Calculated properties

formula; symmetry; system; functional; result
rhombohedral trinickel carbide; -; substitutional Ta on the Ni site (Ta_Ni), site fraction 1/24; PBEsol; average DOS within approximately ±0.4 eV of the Fermi level 0.599 states/eV per atom
InGa; Cmmm; -; r2SCAN+D3(BJ); "average DOS within approximately ±0.4 eV of the Fermi level 0.394 states/eV per atom; mixing energy relative to In and Ga in the I4/mmm structure 41.35 meV/atom"